Compound & Space group & measured & Method & Remark & Enthalpy of formation [eV/atom] \\
\hline
CGe$_3$Si$_8$ & P3m1, trigonal & - & hybrid DFT (HSE06) & doubtful: it includes the strain energy of another functional's geometry & 0.20 \\
MgIr$_2$Sn$_2$ & P$\bar{3}$m1, trigonal & - & DFT (PBEsol) & - & -0.31 \\
LuClI$_2$ & P2$_1$/m, monoclinic & - & r2SCAN+rVV10 & doubtful: it includes the strain energy of another functional's geometry & -2.02 \\
Hf2PbN & P63/mmc & - & DFT-LDA & - & -1.17 \\
Ta$_2$AgGa$_5$ & P4/mmm, tetragonal & - & BEEF-vdW & - & 0.06 \\
CaCuSi$_3$ & I4mm, tetragonal & - & rev-vdW-DF2 & - & -0.28 \\
Hf$_2$Zr$_2$C & P$\bar{3}$m1, trigonal & - & mBEEF & - & -0.44 \\
HfAgGa & P-6m2 & - & DFT-LDA & - & -0.32 \\
tistarite (Ti$_2$O$_3$) & - & formation enthalpy = -1570 kJ/mol (298 K) & hybrid DFT (HSE06) & doubtful: it includes the strain energy of another functional's geometry & -3.02 \\
Y2Cu2Sn & Cmmm & - & PET-OMat-S (machine-learned potential) & - & -0.50 \\
PbZn3S4 & I-42m & - & DFT (PBEsol) & - & -0.63 \\
Ge3STe5 & P3m1 & - & hybrid DFT (HSE06) & doubtful: it includes the strain energy of another functional's geometry & 0.16 \\
CdIn$_2$SiAs$_2$P$_2$ & Fmm2, orthorhombic & - & optB88-vdW & doubtful: it includes the strain energy of another functional's geometry & -0.17 \\
RbIn$_2$ & Imma, orthorhombic & - & WC & doubtful: it includes the strain energy of another functional's geometry & -0.14 \\
Ag$_2$CdSiSe$_4$ & I$\bar{4}$2m, tetragonal & - & SevenNet-l3i5+D3(BJ) (machine-learned potential) & - & -0.31 \\
Cu$_2$ZnSiS$_2$Te$_2$ & C2, monoclinic & - & hybrid DFT (HSE06) & - & -0.47 \\